Formula & System & Functional & Remark & Core-level F 1s binding energy (from the vacuum level of the adsorbate-free surface, calibrated to one measured line) [eV] \\
\hline
hydroxylated α-Al₂O₃(0001) (15.3 bridging OH/nm²) & F atom (bonded to Ti; accepting 2 H bonds from O; one of 2 alike) of intact adsorbed TiF4, surface coverage 0.73 nm⁻² & HSE06 ΔSCF on r2SCAN+rVV10 geometries & its lab check passed, but had no case like this & 689.08 \\